First-principles data

With r²SCAN, we obtain for an O atom (bonded to 2 Ga and 1 Zn; 2.46 Å from the defect) at interstitial H (charge -1; as H on metal; nearest metals Zn at 1.6 Å, Ga at 1.7 Å, Ga at 3.2 Å, Ga at 3.5 Å and Zn at 3.6 Å) in a-InGaZnO (In:Ga:Zn = 2:3:1) (remark: not checked against measurements; a learned potential made the glass; usually not the lowest form at this charge; without the cell's charged background, about 0.2 eV higher per unit of positive charge; with the core hole its sign may differ) an initial-state ΔBE(O 1s) vs. the O mean in the defect-free film of -0.75 eV and an O 1s binding energy shift without final-state effects, relative to the same atom in the absence of the defect of -0.46 eV.
With r²SCAN, we obtain for Hf on La's site next to Hf on La's site in hexagonal La2O3 (space group P-3m1) (in its lowest form at each charge) (remark: not checked against measurements) a P_min (q = 0), lowest principal value of the elastic dipole tensor Pij (P > 0 for expansion) of -16.2 eV, a median of the three elastic dipole tensor eigenvalues for the defect with charge 0 (positive when the crystal tends to expand) of -5.6 eV and a highest principal component of the elastic dipole tensor, P_max (charge state 0, positive for expansion of the host) of -0.5 eV.
With rev-vdW-DF2, we obtain for the band of the Ge-H stretch of GeH bonded to three Ge (2 modes per cell) beside the reacting site before the step B2H6(g) → BH3* + BH3(g) (at two bonded surface atoms (bare Ge and bare Ge)) on H-terminated Ge(110) (apart from the reaction site) (slab model with a cell area of 1.4 nm²) (remark: not checked against measurements) an infrared band strength per cell for out-of-plane polarisation of 28 km/mol.
With HSE06 ΔSCF on r2SCAN+rVV10 geometries, we obtain for a C atom (in C2H5Zn; bonded to 2 H, C and Zn) of the adsorbed product of the step ZnEt2 → ZnEt* + Et* on bare w-ZnO(10-10) (adsorbed at an areal density of 0.75/nm²) (remark: not checked against measurements; the product may have lower forms) a C 1s binding energy shift referenced to C bonded to 2 H, C and Zn in gaseous diethylzinc of -0.22 eV.
With RPBE//r2SCAN+rVV10, we obtain for the removal of one surface atom as SiF4(g) on α-quartz SiO2(0001), first with 9.7 F per nm², then with 0.7 HF per nm² adsorbed on top (in-plane supercell area: 1.44 nm2) (remark: not checked against measurements; a rebuilt layer, which a real surface needn't reach; an upper bound) an E_rem, lowest value among the sites found, any ligands sourced from the surface of 0.76 eV.
Calculations on a surface O atom (bonded to H and 2 Ti; 0.8 Å below the adsorbate-free surface's top heavy atom) beside intact adsorbed BuPO3H2 on TiO2(001) (anatase, hydroxylated, terminal OH at 4.7 nm⁻²) (adsorbed at an areal density of 0.78/nm²) with r2SCAN on r2SCAN+rVV10 geometries (remark: the real surface's full reconstruction is left out) yield a net Bader charge of the oxygen atom in the ground state of -1.26 e and a final-state partial charge on O from Bader analysis, including the charge of the core hole of -0.81 e.
Calculations on a F–Sn defect pair (F_O–Sn_Hf) in monoclinic HfO2 (space group P21/c, No. 14) (charge 0, spin 1/2, on the O site with 3 Hf at a mean 2.08 Å, about C1 symmetry, nucleus: Sn with 5 O at 2.05 to 2.32 Å and 1 F at 2.34 Å, part of the defect and with the most spin) with HSE (remark: this charge is never the stable one) yield a net spin within the atom's Voronoi cell of 0.421 electrons, a PAW-sphere s spin population of the atom of 0.525 electrons, a Np↑ − Np↓ in the atom's PAW sphere of 0.052 electrons, a d contribution to the site's PAW-sphere spin magnetisation of -0.001 electrons and an atomic f spin population ρf (PAW sphere) of 0.002 electrons.
With HSE06 on r2SCAN geometries, we obtain for an H atom (of a hydroxyl; nearest O at 1.002 and 1.60 Å; its O has Zn at 1.98 Å (which has 3 O), Zn at 2.01 Å (4 O), Zn at 2.15 Å (5 O)) at interstitial H (charge -1; as a hydroxyl; nearest metals Zn at 2.3 Å, Zn at 2.7 Å, Zn at 2.7 Å, Ga at 2.8 Å and In at 2.8 Å) in a-InGaZnO (In:Ga:Zn = 1:1:4) (remark: such values missed their lab check, which had only other elements; a learned potential made the glass; metals trap two of the electrons, and in HSE06 such forms are almost never as stable as charge +1; includes a lasting rearrangement of the glass) a ²H C_Q of 0.188 MHz and a quadrupole asymmetry parameter η of 0.03.
Calculations on (Li, Sc) co-doped layered hexagonal ZnO with 4.17% Li and 4.17% Sc on the cation sites, layers held flat (cell and ions relaxed to zero stress, single Zn44Li2Sc2O48 SQS cell) with r2SCAN+rVV10 yield an effective coordination number of Zn of 4.4, a mean bond distance of Zn to its bonded neighbours of 2.023 Å, an effective coordination number of Li of 4.2, a mean bond distance of Li to its bonded neighbours of 2.034 Å, an effective coordination number of Sc of 4.8 and a mean bond distance of Sc to its bonded neighbours of 2.039 Å.
Calculations on the reaction CH3OH* → CH3* + OH* on Mo(110) precovered with 6.2 I per nm² (1.12 nm² cell) with r2SCAN+rVV10//rev-vdW-DF2 (remark: not checked against measurements) yield a ΔE_rxn (species adsorbed separately) of -1.33 eV.
Calculations on a B–Li defect pair (B_Ga–Li_Ga) in GaN (charge -1, spin 1/2, about C1 symmetry, nucleus: Li with 3 N at 1.95 to 1.96 Å, part of the defect, 2.56 Å from the atom with the most spin) with HSE yield an a_iso(⁷Li) of -4.24 MHz, a ⁷Li dipolar hyperfine coupling T (A∥ = a_iso + 2T) of 2.16 MHz, a ⁷Li quadrupolar coupling constant CQ of -0.41 MHz, a η of 0.03, a net spin within the atom's Voronoi cell of 0.017 electrons and a Np↑ − Np↓ in the atom's PAW sphere of 0.001 electrons.
With rev-vdW-DF2, we obtain for the N2H4* → 2 NH2* step on Ru(0001) bearing an adlayer of 2.9 PF3/nm² (periodic surface cell of 1.02 square nanometres) (remark: not checked against measurements) a ΔE_rxn (species adsorbed separately) of -1.50 eV.
Calculations on Tc on the In site in InP (total magnetization (μB): 2 for q = +2, 1 for q = +1) with HISS yield a mass-weighted displacement ΔQ between charge states +2 and +1 of 1.53 amu^½ Å and a ΔR_max between charge states +2 and +1 of 0.04 Å.
With LC-ωPBE-D3(BJ)/SMD//B3LYP-D4, we obtain for Zr-O bond breaking by H3PO4(aq) in ZrO2 modeled as a ZrF3-OZr(OH)3 cluster (with 3 extra explicit water molecules and 1 M etchant, route where the new group first attaches to the metal) (remark: this method missed its lab check; the change with temperature is unreliable; the metal has fewer neighbors than in many solids, so may react far more easily than its film; the metal may hold too few waters; ωB97M-V's barriers on metals are below measured ones; forms with a further bridge, which can be much lower, were left out) a log10 of the Eyring rate constant per bond (s⁻¹) at 80 °C and 1 M etchant of 5.9 and a log10 of the Eyring rate constant per bond (s⁻¹) at 160 °C and 1 M etchant of 7.3.
Calculations on Ag on the Ni site in Ni2Si (space group Pnma, No. 62) (most favorable crystallographically distinct site) with r²SCAN (remark: not checked against measurements) yield a dissolution energy of Ag with elemental bulk Ag and Ni as reference states of 2.07 eV.
With PBEsol on r2SCAN geometries, we obtain for Nb substituting for Ni in amorphous Ni50Ta50 (averaged over sites) (remark: not checked against measurements; a learned potential made the glass; some hops end in hardly any well; only 1 site gave a value; sites were chosen for an easy hop of the host's atom) an Em (hop into adjacent Ni vacancy) of 2.77 eV.
Calculations on an ordered monolayer of the silanetriol C6H3F5O3Si (O-H* + R-Si(OH)3 → O-Si(OH)2R* + H2O, R = pentafluorophenyl) on surface-hydroxylated alpha-Al2O3(0001) with bridged OH groups at an areal density of 15.3 nm⁻² (areal density 3.41 nm⁻², 2-molecule supercell) with rev-vdW-DF2 (remark: this kind of calculation missed its lab check; such tilts were far too large; the silanes aren't cross-linked) yield an average tail tilt angle from the surface normal of 33 degrees.
Calculations on H on C's site in 4H-SiC (space group P63mc) (4H polytype, quasi-cubic (k) C site, charge -1, H relaxed off the site, no free-carrier scattering, 1e20 defects/cm³, averaged over directions) with HSE06 (partly with r2SCAN force constants) + T-matrix and Boltzmann transport (remark: the same calculation in r2SCAN missed its lab check on dopants that give free carriers; the defect's scattering is probably a little low; from a small supercell, whose images affect the defect strongly; rough, as an atom is too loosely held to be harmonic) yield a κL at 200 K of 119 W/(m K), a κL at 400 K of 82.2 W/(m K) and a κL at 600 K of 65.7 W/(m K).
With r²SCAN, we obtain for an In atom (bonded to 6 O; 3.83 Å from the defect) at interstitial H (charge -1; as a hydroxyl; nearest metals Zn at 2.1 Å, Zn at 2.4 Å, In at 2.7 Å, In at 2.8 Å and In at 2.9 Å) in amorphous In-Zn oxide (In:Zn = 2:1) (remark: not checked against measurements; a learned potential made the glass; it may ionize in a larger cell; metals trap two of the electrons, and in HSE06 such forms are almost never as stable as charge +1; without the cell's charged background, about 0.2 eV higher per unit of positive charge; with the core hole its sign may differ) an initial-state ΔBE(In 1s) vs. the In mean in the defect-free film of -0.15 eV and an In 1s binding energy shift without final-state effects, relative to the same atom in the absence of the defect of -0.08 eV.
Calculations on a substrate-free Hf0.5Zr0.5O2 film 5 cation layers thick, cut parallel to the (211) plane of the antipolar Pbca crystal (indexed with a = 10.0 Å, b = 5.2 Å, c = 5.1 Å, alternating Hf/Zr planes, +3% in-plane biaxial strain, unpassivated) with r2SCAN+rVV10 (remark: not checked against measurements) yield an energy of the bulk counterpart under the same strain above the strain-free bulk P21/c phase of 92.8 meV per cation.
Calculations on O_i migration in NbN (space group P-6m2, No. 187) (along [001], the fastest diffusion direction, p(H2O) = p(H2) = 1 bar, assuming a dilute solution and no compound formation) with r2SCAN + harmonic transition-state theory (remark: not checked against measurements; a lower path may have been missed) yield a common logarithm of the permeability coefficient in atoms per metre per second at 100 °C of -59.5, a common logarithm of the permeability coefficient in atoms per metre per second at 400 °C of -24.0 and a common logarithm of the permeability coefficient in atoms per metre per second at 800 °C of -7.3.
With r²SCAN, we obtain for monoclinic P21/c HfO2 doped with 12.5% Ce on the cation sites (in-plane cell vectors of the polar phase's (001) plane scaled by -2% biaxial strain, own orientation of lowest energy, one special quasi-random Hf28Ce4O64 cell) (remark: not checked against measurements; the monoclinic phase is strongly distorted) a total energy relative to the ferroelectric orthorhombic (Pca2_1) film of -19.8 meV per formula unit.
Calculations on a Sc–vacancy defect pair (Sc_Mg–V_Mg) in MgO (charge 0, spin 1/2, about Cs symmetry, nucleus: O with 6 Mg at 2.08 to 2.14 Å, 2.93 Å from the atom with the most spin) with HSE (remark: HSE06, which gave the structure, may spread the hole too far) yield an a_iso(¹⁷O) of -2.41 MHz, an anisotropic ¹⁷O hyperfine coupling constant b (A∥ = a + 2b) of -5.46 MHz, an eQV_zz/h at the ¹⁷O nucleus of -0.77 MHz, a η of 0.56, a net spin within the atom's Voronoi cell of 0.030 electrons and a PAW-sphere s spin population of the atom of 0.001 electrons.
With optB88-vdW on rev-vdW-DF2 geometries, we obtain for an ordered monolayer of the amine C18H39N (R-NH2 → RNH2*, R = octadecyl) on bare Au(111) (5.49 molecules per nm², 2 per cell) (remark: not checked against measurements; without the herringbone reconstruction; not every molecule is bonded to the surface) an energy change per molecule on reaction of the gas with the uncoated surface (negative if energy is released) of -2.72 eV.
Calculations on Ar trapped at a vacancy of Ta in TaN (space group P-6m2, No. 187) with r2SCAN+rVV10 on rescaled r2SCAN geometries (remark: not checked against measurements; the small cell strains the interstitial, raising its energy; a lower, broken-up form of the interstitial isn't counted) yield a base-10 logarithm of the number of vacancies per host atom needed to bind half of the argon atoms at 100 °C of -140.1, a base-10 logarithm of the number of vacancies per host atom needed to bind half of the argon atoms at 400 °C of -77.6 and a base-10 logarithm of the number of vacancies per host atom needed to bind half of the argon atoms at 800 °C of -48.6.
Calculations on a Zn atom (neighbours O at 1.88, 1.93, 2.04 and 2.09 Å; nearest metal Zn at 2.81 Å) in amorphous In-Zn-O with In:Zn = 1:5 (undefected host, quenched structure no. 5) with r2SCAN ΔSCF (remark: not checked against measurements; a learned potential made the glass) yield a ΔEB(Zn 2p) with respect to the pristine-film Zn average of 0.24 eV.
Calculations on N on the S site in molybdenite (MoS2) (space group P63/mmc, No. 194) (2H polytype, at the measured lattice, charge -1, C3v symmetry, local vibrational mode: the 2nd highest of 3, 2-fold degenerate) with r²SCAN yield a change in harmonic vibrational frequency on ¹⁵N labelling of the ¹⁴N atom of the defect of -17.0 cm⁻¹.
Calculations on a Ga atom (bonded to 4 O; 2.82 Å from the defect) at an O vacancy holding one H (charge +1; as H on metal; the missing O was bonded to 1 In, 2 Ga and 1 Zn; nearest metals Ga at 1.8 Å, In at 2.3 Å, Ga at 2.8 Å, Zn at 2.9 Å and Zn at 3.2 Å) in a-InGaZnO (In:Ga:Zn = 1:4:1) with r²SCAN (remark: not checked against measurements; a learned potential made the glass; without the cell's charged background, about 0.2 eV higher per unit of positive charge; with the core hole its sign may differ) yield an initial-state ΔBE(Ga 1s) vs. the Ga mean in the defect-free film of 0.48 eV and a Ga 1s binding energy shift without final-state effects, relative to the same atom in the absence of the defect of 0.29 eV.
Calculations on the reaction O-H* + Sn(OMe)4 → O-Sn(OMe)3* + MeOH (first ligand exchange) on a-InGaZnO4 slab with a surface OH concentration of 6.9 per nm² (computational cell spanning 1.16 nm^2) with HSE06-D3(BJ)//r2SCAN+rVV10 (remark: one patch of a glass that a learned potential made) yield a theoretical gap between the highest occupied and lowest unoccupied levels of the unreacted thin slab (surface states included) of 3.00 eV, a top of the slab's occupied states referenced to vacuum before the step of -6.69 eV, a lowest unoccupied eigenvalue of the slab prior to the step (E_vac = 0) of -3.68 eV, a theoretical thin-slab Eg at the TS including surface states of 2.94 eV, a theoretical thin-slab Eg including surface states after reaction and desorption of any gaseous byproduct of 2.97 eV and a top of the slab's occupied states referenced to vacuum after the step once any gaseous product has left of -6.47 eV.
Calculations on N diffusion away from the bulk at the Si-terminated NbSi2(10-12) surface (N_sub → N_ads at 1.0 atoms nm⁻², minimum-energy sites, subsurface site taken within the first 2.15 Å) with rev-vdW-DF2 (remark: not checked against measurements) yield an overall activation energy (no ZPE) of 0.55 eV, a zero-point vibrational energy (ZPVE) correction to the barrier height of -0.03 eV and a rate prefactor ν at 300 °C of 8.6e+12 s⁻¹.
Calculations on a C–Ga defect pair (C_As–Ga_As) in GaAs (charge 0, spin 1/2, about Cs symmetry, nucleus: Ga with 4 As at 2.45 to 2.46 Å, 6.17 Å from the atom with the most spin, mean of 2 alike) with HSE (remark: probably depends on the cell's size) yield a net spin within the atom's Voronoi cell of 0.017 electrons, a PAW-sphere s spin population of the atom of 0.001 electrons, a Np↑ − Np↓ in the atom's PAW sphere of 0.013 electrons and a d contribution to the site's PAW-sphere spin magnetisation of 0.003 electrons.
With PBE0-D3(BJ)//ωB97X-D3(BJ), we obtain for gaseous SbH2(OSiMe3) (name: dihydrido(trimethylsiloxo)antimony) (remark: not checked against measurements) a vertical IP of 9.23 eV, an IP_ad (cation is a complex of weakly interacting fragments) of 8.28 eV, an electron affinity (adiabatic) of 0.34 eV and an anion vertical detachment energy of 2.08 eV.